Computed values

amorphous In-Zn oxide (In:Zn = 1:1), In atom (neighbours O at 2.15, 2.20, 2.20, 2.25, 2.25 and 2.26 Å; nearest metal Zn at 2.99 Å; 5.7 Å from the defect) at an O vacancy holding one H (charge 0; as H on metal; the missing O was bonded to 2 In and 1 Zn; nearest metals Zn at 1.9 Å, In at 2.1 Å, In at 2.9 Å, In at 3.2 Å and In at 3.4 Å) by LAK on r2SCAN geometries (remark: not checked against measurements; a learned potential made the glass; it may ionize in a larger cell; the isotropic part lacks core polarization; this form is never the stable one in HSE06) → isotropic ¹¹⁵In HFCC 51.5 MHz, weakest principal hyperfine coupling to the indium-115 nucleus 51.0 MHz, A_mid(¹¹⁵In) (hyperfine principal value of intermediate magnitude) 51.2 MHz, ¹¹⁵In hyperfine coupling tensor principal component (largest in magnitude) 52.4 MHz
gas-phase abstraction Ru(Me-amd)2(CO)2 + CH3 → Ru(CH3NC(CH3)NCH2)(Me-amd)(CO)2 + CH4, Me-amd: N,N'-dimethylacetamidinate by r2SCAN-D4//ωB97X-D3(BJ) (remark: the same calculation in ωB97M-V missed its lab check on transition metals' reaction enthalpies) → enthalpy of reaction at 298 K -86.6 kJ/mol
iridium monosilicide (IrSi) [Pnma], vacancy-mediated migration of germanium, substitutional on the Si site, paired with a Si vacancy, b < a < c setting by optB86b-vdW on r2SCAN geometries (remark: not checked against measurements; activation energies built on it missed their lab check) → Em along [010] 1.31 eV, upper bound on the migration barrier for three-dimensional diffusion 1.93 eV, highest saddle-point energy for solute jumps, relative to the most stable solute–vacancy pair 1.05 eV
H GB diffusion, Σ13 (431)[-111] symmetric tilt boundary in bcc Mo by DFT-PBEsol (remark: the same calculation in r2SCAN missed its lab check) → energy of substitutional H relative to the lowest-energy H configuration there 1.45 eV, interstitial hydrogen energy relative to the most stable hydrogen state there 0.00 eV
zinc-blende GaSb [F-43m], Si on Sb's site next to a vacancy of Sb, charge +2 by DFT-r2SCAN → Bader atomic charge at a single Ga site (distance to defect centre: 5.2 Å) 0.30 e, avg. Bader charge (4 Sb sites, 5.7 Å from defect center) -0.31 e, avg. Bader charge (3 Sb sites, 5.8 Å from defect center) -0.31 e, Bader atomic charge at a single Sb site (distance to defect centre: 6.4 Å) -0.30 e, Bader atomic charge at a single Sb site (distance to defect centre: 6.6 Å) -0.31 e
Br/Si(100)-(2×1) (two Br per dimer, one on each atom), one impact of a neutral 25 eV He atom, incident along the surface normal, aim point 0.1 Å from the topmost Si, trajectory 0.77 Å from Br (2.1 Å above the top) and 0.10 Å from a top Si, T = 0 K, depth measured down from the topmost host atom (negative above) by r2SCAN molecular dynamics (remark: one trajectory, not a mean) → potential energy change at 144.7 fs 4.16 eV
zinc-blende InAs [F-43m], V on In's site, neutral, 2 unpaired electrons, 1e20 defects/cm³, 300 K, relaxation-time approximation by r2SCAN + T-matrix and Boltzmann transport (remark: this method missed its lab check; leaves out scattering by the defect's spin or reorientation; the host's gap nearly or wholly closes in this functional) → ν at 50% cumulative κL 1.0 THz, phonon mean free path (MFP) at which cumulative κ reaches 50% of the total 370 nm
monoclinic zirconium oxide, strontium–hydrogen defect pair (Sr(Zr)–H(i)), charge -1, atom: Zr with 7 O at 2.13 to 2.19 Å and 1 H at 2.31 Å, 2.3 Å from the defect by PBEsol ΔSCF on r2SCAN geometries (remark: such values missed their lab check, which had only other elements) → ΔBE(Zr 3d) vs. defect-free bulk 0.00 eV
nickel germanide (NiGe) [Pnma], structure type MnP, b < a < c, shear plane (010), shear direction [001], all other σij = 0 by DFT-r2SCAN → ΔV/V0 at shear strain γ = 10.5% 1.1 %
ScI3(ad) → ScI2(ad) + I(ad) on Al/Sc-terminated Al3Sc(111) precovered with 16.4 × 10¹⁴ Al atoms/cm², slab area 1.16 × 10⁻¹⁴ cm² per cell by harmonic transition-state theory on optB88-vdW//rev-vdW-DF2 (remark: the same calculation in rev-vdW-DF2 missed its lab check on clean surfaces' barriers; the surface itself rearranges; the barrier may be too high, as the path starts above the reactants' lowest state; the saddle has no imaginary mode on a rigid slab; the saddle is mainly another motion than the bond's breaking; may be too fast, as any rise to the separated fragments isn't counted) → log10 kf(200 °C) in s⁻¹ 3.5, log10 kf(300 °C) in s⁻¹ 5.0, log10 kf(400 °C) in s⁻¹ 6.1
a-InGaZnO (In:Ga:Zn = 1:2:1), Ga atom (bonded to 4 O; 3.18 Å from the defect) at an O vacancy (charge 0; the missing O was bonded to 2 Ga and 2 Zn; nearest metals Ga at 1.3 Å, Zn at 1.8 Å, Zn at 2.0 Å, Ga at 2.4 Å and Ga at 3.2 Å) by DFT-r2SCAN (remark: not checked against measurements; a learned potential made the glass; includes a lasting rearrangement of the glass; with the core hole its sign may differ) → Ga 1s binding energy shift in the initial-state approximation, relative to the Ga mean in the pristine film -0.11 eV, initial-state contribution to the Ga 1s binding energy shift, referenced to the same atom with no defect present -0.02 eV
otherwise uncovered (110) surface of InSb, reaction AsH2C(CH3)3(g) + CH3* → AsHC(CH3)3* + CH4(g) (exchange with a surface group; the molecule's H atom bonds to the surface group's C atom, and the rest of the molecule stays on the surface) at a surface In atom, H* on an Sb next to the site, 1.80 nm² cell by RPBE//r2SCAN+rVV10 (remark: not checked against measurements) → energy of adsorption before reaction, with negative values for bound states -0.03 eV, reaction energy from separated reactants to separated products -0.61 eV, reaction energy ΔE, separated reactants → adsorbed products (before desorption) -0.47 eV, E_des (product) -0.14 eV
monoclinic HfO2(001) with 7.6 bridging OH nm⁻², etch step *Hf + *OH + HF(g) + NH3(g) → *Hf-F + H2O(g) + NH3(g) (HF turning OH into H2O, with NH3 as the proton's relay), periodic surface cell, 1.06 nm² in area by rev-vdW-DF2//r2SCAN+rVV10 (remark: not checked against measurements; a barrierless path may exist; a higher saddle may lie on the way; the product is barely a minimum; the saddle covers only a later part of the step; the saddle covers only part of the step) → reverse barrier height referenced to the adsorbed products 0.01 eV
Ga2O3 in the amorphous state, O atom (bonded to 4 Ga; to 3 Ga without the defect; 1.74 Å from the defect) at an O vacancy (charge +2; the missing O was bonded to 3 Ga; nearest metals Ga at 1.8 Å, Ga at 2.1 Å, Ga at 2.4 Å, Ga at 2.8 Å and Ga at 3.3 Å) by HSE06 on r2SCAN geometries (remark: such values missed their lab check; a learned potential made the glass; the structure isn't a minimum in HSE06; includes a lasting rearrangement of the glass) → NQCC C_Q for ¹⁷O 3.32 MHz
α-Al2O3 [R-3c], Cl on O's site next to F on O's site, charge -1, spin 1/2, about C1 symmetry, nucleus: Al with 5 O at 1.83 to 2.23 Å, 2.44 Å from the atom with the most spin by r2SCAN on HSE06 geometries (remark: this charge is never the stable one) → e²qQ/h of ²⁷Al -15.4 MHz, Voronoi atomic spin population ρ 0.254 electrons
reaction Ni(CH2CHCH2)(Cp)* → Ni(CH2CHCH2)* + (Cp)* on Ni-terminated δ-Ni2Si(100) (axes b < a < c) precovered with 13.4 Si per nm², slab area 1.05 × 10⁻¹⁴ cm² per cell by rev-vdW-DF2 (remark: DFT didn't follow the whole path) → transition-state Ni–C bond length for the bond being broken 2.10 Å, modulus of the imaginary harmonic frequency of the transition structure on a rigid slab 36 cm⁻¹, q_Bader(ads) at the TS -0.97 e, ZPE correction to the forward barrier -0.06 eV